Computed values

| compound | space group | system | method | donor ionisation energy EC − ED calculated with DD-RSH-CAM [eV] | defect acceptor level above the VBM (DD-RSH-CAM) [eV] | deepest defect level from the nearest band edge (DD-RSH-CAM) [eV] |
|---|---|---|---|---|---|---|
| α-phosphorus sesquisulfide | #62 | native S interstitial | the study of a defect in DD-RSH-CAM (with r2SCAN+rVV10's lattice and size correction) | 3.32 | 3.87 | 0.87 |